reaction Ru(cymene)(tmm)* + O* → Ru(cyclo[C(CH(CH3)2)CHCHC(CH2)CHCH])(tmm)* + OH* on Ru(0001), cymene: p-cymene, tmm: trimethylenemethane by rev-vdW-DF2 (remark: this method puts whole depositions too far uphill) => reaction energy E_rxn, non-interacting separate adsorbates -2.53 eV
the reaction N2H4* + O* → NH2NH* + OH* on Mo(110) precovered with 6.2 O per nm², 1.12 nm² cell by rev-vdW-DF2 (remark: not checked against measurements) => reaction energy E_rxn, non-interacting separate adsorbates -0.53 eV
the reaction CH3C(CH)CH3* → CH3C(C)CH3* + H* on Rh(111) by optB88-vdW//rev-vdW-DF2 (remark: not checked against measurements) => reaction energy E_rxn, non-interacting separate adsorbates -0.48 eV
reaction Ni(dmap)2* → Ni(dmap)* + dmap* on Si-terminated NiSi2(111), dmap: 1-dimethylamino-2-propoxide by rev-vdW-DF2 (remark: this method puts whole depositions too far uphill) => reaction energy E_rxn, non-interacting separate adsorbates -3.48 eV